Computed values

Formula & Symmetry & Case & Theory & ωp,intra [eV] \\
\hline
Na2AlO2 (sodium aluminum oxide) & No. 166 & - & r2SCAN+rVV10, from the optical spectrum & 3.73 \\
MgPtGe & F-43m & wavelength: 532, thickness: 10 & PBEsol, from the optical spectrum & 7.09 \\
BaNb2O5 (barium niobium oxide) & No. 51 & - & r2SCAN, from the optical spectrum & 4.11 \\
LiMgPd2Sb2 & I-42d & - & r2SCAN, from the optical spectrum & 6.29 \\
Li-Ca-Cd compound LiCaCd2 & No. 225 & wavelength: 350, thickness: 10 & PBEsol, from the optical spectrum & 6.09 \\
Li-Mg-Au compound Li5Mg7Au4 & No. 215 & - & r2SCAN, from the optical spectrum & 6.55 \\
Sc2Ru2Rh4C (scandium ruthenium rhodium carbide) & No. 139 & - & r2SCAN, from the optical spectrum & 5.24 \\
IrAl2Ge3 (iridium aluminum germanide) & No. 108 & wavelength: 300, thickness: 10 & PBEsol, from the optical spectrum & 3.85 \\
NbBr2F & No. 12 & - & r2SCAN, from the optical spectrum & 1.82 \\
Pd-Tl-Pb compound PdTlPb & No. 216 & wavelength: 633, thickness: 10 & PBEsol, from the optical spectrum & 7.21 \\
Mg2PdP (magnesium palladium phosphide) & No. 225 & - & r2SCAN, from the optical spectrum & 6.88 \\
HfMoTe (hafnium molybdenum telluride) & No. 129 & - & r2SCAN+rVV10, from the optical spectrum & 2.61 \\